Simulation summary

Crystal & Theory & Remark & low-frequency dielectric constant \\
\hline
amorphous La$_{0.61}$Al$_{0.29}$Ba$_{0.1}$O$_{x}$N$_{y}$ (N/(N+O) = 0.31) & DFT-r2SCAN & a learned potential made the glass & 23.8 \\